DFT results

At the rev-vdW-DF2 level, CH3OH adsorbed on Ir(111) precovered with 1.9 (Cp) per nm² (1.61 nm² cell) (remark: the layer has a lower arrangement that the search missed) shows a net Bader charge on the adsorbate of -0.07 e, a work function change on adsorption of 0.12 eV and a highest harmonic wavenumber of the adsorbate of 3318 cm-1.